DFT results

ZrTiO4 [Pmma], (100) slab, 7.8 Å thin film by GGA-PBEsol → VBM depth below vacuum 6.7 eV
YSc4N5 [Immm], lead substituting for scandium (Pb_{Sc}) (site 2 of 2), site fraction 1/12 by PBE+rVV10L → total magnetic moment per cell 0.957 Bohr magnetons, largest atomic spin magnetic moment 0.201 Bohr magnetons
ScInAl2N4 [I-4], lead substituting for indium (Pb_{In}), site fraction 1/4 by GGA-PBE → substitution energy 2.2 eV
InGaO2, sheet by HSE → theoretical widest band gap in the vicinity of the Fermi level 1.658 eV, theoretical energy gap between occupied and unoccupied states 1.658 eV
Ti2AuCu [P4mm] by GGA-PBEsol → bulk modulus B0 155 GPa
CoAuC2Se2 [Pc], (010) surface, 16.9 Å film by r²SCAN+rVV10 (remark: doubtful) → WF 5.0 eV
CoCu [P-3m1] by GGA-PBE → electronic density of states near the Fermi level (within about 0.2 eV) 0.559 states/eV per atom, avg. Fermi velocity vF 4.633 10⁵ m/s, spin polarization near EF -45.59 %, largest atomic spin magnetic moment 1.598 Bohr magnetons
Ga2NP [R3m] by SevenNet-0 (machine-learned potential) → volume per atom 17 Å³/atom
TiAlN2 [P3m1], (11-20) surface, 6.3 Å film by GGA-PBEsol → average distance from each atom to its closest neighbor 1.862 Å, slab thickness between the outermost nuclei 4.736 Å, closest atom–atom distance 1.808 Å
CuCo4AlSe8 [F-43m], arsenic substituting for selenium (As_{Se}) (next to 3 Co and 1 Cu), 12.5% As substitution by GGA-PBE (remark: doubtful) → total magnetic moment per cell 0.320 Bohr magnetons, largest atomic spin magnetic moment 0.059 Bohr magnetons
ZnSiN2 [R3m], (11-20) slab, 4.6 Å thin film by PBEsol+D3(BJ) → VBM depth below vacuum 5.6 eV
W12TaMo [P-1] by EAM (force field) → bulk modulus B0 295 GPa
cubic Na3SbS4, (001) slab, 7.1 Å thin film by GGA-PBEsol → surface energy σ 0.2 J/m²
GeSb2SeTe3 [R3m], neutral vacancy on the antimony sublattice (V_{Sb}) (site 1 of 2), 28-atom supercell, referenced to the pure elements by rev-vdW-DF2 → E_f 1.5 eV
KIn3 [Fm-3m], (110) surface, 5.4 Å film by GGA-PBEsol → WF 2.7 eV
Sr2PbO4 [Pbam], neutral vacancy on the strontium sublattice (V_{Sr}), 28-atom supercell, referenced to the pure elements by GGA-PBEsol → E_f 8.7 eV